Simulation summary

| formula | case | functional | remark | result |
|---|---|---|---|---|
| clean W(110) surface | (tert-butyl)(dimethylamino)dimethylsilane adsorbed, 1.13 nm² of surface per supercell | r2SCAN+rVV10 | - | shortest distance from the molecule's N to the surface's W 2.48 Å; elongation of the molecule's most stretched Si-N bond on adsorption 6 %; net Bader charge of the adsorbed molecule -0.09 e |
| aminated (001) facet of monoclinic HfO2 with bridge sites occupied by NH2 at 3.8 groups/nm² and OH at 3.8 groups/nm² | reaction Hf(NMe2)4 → HfC8H24N4(H)* (in which the surface's O-H bond parts, with what it took from the surface in brackets; Hf(NMe2)4 = tetrakis(dimethylamido)hafnium), 1.06 nm² of surface per supercell | rev-vdW-DF2//r2SCAN+rVV10 | not checked against measurements; the slab has a lower form | reaction energy (from the separated reactants to the adsorbed products, with the surface annealed) -1.56 eV |
| H-covered Si0.5Ge0.5(100)-(2×1) in which both atoms of every dimer carry one H each | Si3H8 adsorbed, A = 1.22 nm², P = 10 Pa | transition-state theory on r2SCAN+rVV10 | not checked against measurements; one random arrangement of the alloy | log10 of the equilibrium fractional coverage by the intact molecule, ignoring reactions (250 °C) -9.3 |
| Ge(100)-2×1:H, with a single H on every dimer atom | reaction Si2H6 → SiH2(SiH3)* + H*, A = 1.28 nm², P = 10 Pa | transition-state theory on r2SCAN+rVV10 | this method missed its lab check on sticking probabilities; with estimated vibrations | log10 of the prefactor of the reaction from the adsorbed state in s⁻¹ (250 °C) 13.1; log10 of the rate constant of the reaction from the adsorbed state in s⁻¹ (250 °C) -5.4 |